Computed values

With r²SCAN, we obtain for heavily magnesium-doped BP (F-43m, 2.7×10²¹ dopant atoms/cm³ on 6.25% of the boron sites) (periodic charge-neutral doping, pristine r2SCAN lattice constants, SOC not included) (remark: the same calculation in HSE06 missed its lab check) a calculated change in the band gap (undoped host with as many holes in jellium) of 0.039 eV, an optical effective mass (undoped host with as many holes in jellium) of 0.448 m_e and a unscreened plasma energy (undoped host with as many holes in jellium) of 2.87 eV.
With LAK on r2SCAN geometries, we obtain for heavily silicon-doped GaP (F-43m, 1.5×10²¹ dopant atoms/cm³ on 6.25% of the phosphorus sites) (periodic charge-neutral doping, pristine r2SCAN lattice constants, SOC not included) (remark: the same calculation in HSE06 missed its lab check) a calculated change in the band gap (undoped host with as many holes in jellium) of 0.042 eV, an optical effective mass (undoped host with as many holes in jellium) of 0.514 m_e and a unscreened plasma energy (undoped host with as many holes in jellium) of 2.03 eV.
Calculations on anatase-phase TiO<sub>2</sub> (space group I41/amd) with 1.56% of the O atoms replaced by H (9.1×10²⁰ cm⁻³) (periodic charge-neutral doping, pristine r2SCAN lattice constants, SOC not included) with TASK on r2SCAN geometries (remark: the same calculation in HSE06 missed its lab check) yield a calculated change in the band gap (undoped host with as many electrons in jellium) of 0.050 eV, an optical effective mass (undoped host with as many electrons in jellium) of 0.910 m_e and a unscreened plasma energy (undoped host with as many electrons in jellium) of 1.18 eV.
Calculations on InAlP<sub>2</sub>, P-4m2 phase, with 6.25% of P replaced by C (1.4 × 10^21 cm^-3) (long-range-ordered alloy, regularly spaced neutral dopants, constrained to the pristine r2SCAN cell, no SO coupling) with LAK on r2SCAN geometries (remark: the same calculation in HSE06 missed its lab check) yield a calculated change in the band gap (undoped host with as many holes in jellium) of 0.048 eV, an optical effective mass (undoped host with as many holes in jellium) of 0.740 m_e and a unscreened plasma energy (undoped host with as many holes in jellium) of 1.59 eV.
Calculations on Ta-doped InGaZnO<sub>4</sub> (R3m, 6.25% of Zn sites, 7.7×10²⁰ cm⁻³) (gallium and zinc occupying different crystal layers, neutral dopant superlattice, r2SCAN cell parameters of the undoped host, site symmetry m (C<sub>s</sub>), SOC excluded) with TASK on r2SCAN geometries (remark: the same calculation in HSE06 missed its lab check) yield a calculated change in the band gap (undoped host with as many electrons in jellium) of -0.054 eV, a rise of the absorption edge (undoped host with as many electrons in jellium) of 1.639 eV, an optical effective mass (undoped host with as many electrons in jellium) of 0.603 m_e and a unscreened plasma energy (undoped host with as many electrons in jellium) of 2.29 eV.
With LAK on r2SCAN geometries, we obtain for SrTiO<sub>3</sub> in the cubic Pm-3m structure with 6.25% of the Sr atoms replaced by Y (1.0×10²¹ cm⁻³) (periodic charge-neutral doping, pristine r2SCAN lattice constants, SOC not included) (remark: the same calculation in HSE06 missed its lab check; forms that distort the whole host were lower) a calculated change in the band gap (undoped host with as many electrons in jellium) of 0.090 eV, an optical effective mass (undoped host with as many electrons in jellium) of 0.772 m_e and a unscreened plasma energy (undoped host with as many electrons in jellium) of 1.37 eV.
Calculations on GaAlAs2 (P-4m2) with S on 6.25% of the As sites (1.4×10²¹ cm⁻³) (ordered alloy, periodic array of neutral dopants, at the undoped r2SCAN lattice, no spin-orbit coupling) with LAK on r2SCAN geometries (remark: the same calculation in HSE06 missed its lab check) yield a calculated change in the band gap (undoped host with as many electrons in jellium) of -0.005 eV.
Calculations on ZnSe (F-43m) with I on 3.12% of the Se sites (6.9×10²⁰ cm⁻³) (periodic array of neutral dopants, at the undoped r2SCAN lattice, no spin-orbit coupling) with HSE06 on r2SCAN geometries (remark: this method missed its lab check) yield a calculated change in the band gap (undoped host with as many electrons in jellium) of -0.075 eV.